[GGA-PBEsol] orthorhombic U₂TlSe₆ (space group Immm), +2.4% biaxial strain in the (001) plane: near-Fermi-level density of states (DOS, window half-width ≈ 0.2 eV) = 1.561 states/eV per atom, spin polarisation of the electronic states near the Fermi level = 92.19 %, maximum local spin moment = 1.712 Bohr magnetons, E_strain = 11.06 meV atom⁻¹, ⟨σ_∥⟩ (tension positive) = 2.668 GPa